DFT results

Q: What does r²SCAN give for TlRuLa3 (P63/m)?
A: The interband imaginary permittivity ε″ at 3 eV is 17 and the interband imaginary permittivity ε″ at 5 eV is 7.3.

Q: What does r²SCAN+U shifted to the HSE06 gap give for MgMn2Fe2P4O16 (Pm)?
A: The static refractive index n(0) is 1.81, the ion-clamped dielectric constant is 3.26, the refractive index at a wavelength of 589 nm is 1.94, the long-wavelength birefringence is 0.066, the optical birefringence at 589 nm is 0.167 and the direct optical absorption onset E_onset at 1 μm⁻¹ is 2.18 eV.

Task: estimate the r²SCAN result for AuAg5F4 (Cm).
Answer: C44 15.0 GPa, C55 15.2 GPa, C66 1.8 GPa, C15 8.3 GPa, C25 -1.8 GPa and C35 10.6 GPa

Q: What does r²SCAN+U give for Np6KO18 (P1)?
A: The K 3p PDOS per atom integrated over occupied states is 6.0, the barycentre of the filled part of the K 3p band referenced to the valence band edge E_v is -12.59 eV, the Np 6d PDOS per atom integrated over occupied states is 1.5, the barycentre of the filled part of the Np 6d band referenced to the valence band edge E_v is -3.75 eV, the Np 5f PDOS per atom integrated over occupied states is 3.6 and the barycentre of the filled part of the Np 5f band referenced to the valence band edge E_v is -1.87 eV.

Task: estimate the r²SCAN+rVV10 result for CsBeSbTe3 (P21/m).
Answer: mean net atomic charge of Cs from Bader analysis 0.77 e, mean net atomic charge of Be from Bader analysis 1.53 e, mean net atomic charge of Sb from Bader analysis 0.72 e and mean net atomic charge of Te from Bader analysis -1.01 e

Q: What does r²SCAN give for Fe4ScYB4 (P4/mmm)?
A: The formation energy per atom is -0.41 eV atom⁻¹.

Task: estimate the r²SCAN result for Ru2VZr (Fm-3m).
Answer: mean net atomic charge of Zr from Bader analysis 1.57 e, mean net atomic charge of V from Bader analysis 1.03 e and mean net atomic charge of Ru from Bader analysis -1.30 e

Q: What does r²SCAN give for Ti7Ca2O16 (R-3)?
A: The mean net atomic charge of Ca from Bader analysis is 1.60 e, the mean net atomic charge of Ti from Bader analysis is 2.35 e and the mean net atomic charge of O from Bader analysis is -1.23 e.

Q: What does r²SCAN+U give for Na5Fe3F14 (P4/mnc)?
A: The nearest-neighbour Fe–F distance is 1.91 Å and the nearest-neighbour Na–F distance is 2.26 Å.

Task: estimate the HSE06 result for BiLa2K3S6 (C2/m).
Answer: calculated band-gap energy 3.60 eV

Q: What does r²SCAN+U give for SrCuZnF6 (C2)?
A: The energy above hull (E_hull) is 33 meV per atom and the density is 4.33 g cm⁻³.

Task: estimate the r²SCAN result for OsY2Ba3O9 (P-3m1).
Answer: calculated band gap of the insulating spin channel 1.71 eV